Computed values

At the DFT-r2SCAN level, orthorhombic As3Fe2IrNa3 [Pmmn] shows a modulus of elasticity in shear of 30 GPa and a Young modulus of 76 GPa.

At the DFT-r2SCAN level, tetragonal Al5Co8Hf5Mo2 [I4/mmm] shows a modulus of elasticity in shear of 93 GPa and a Young modulus of 235 GPa.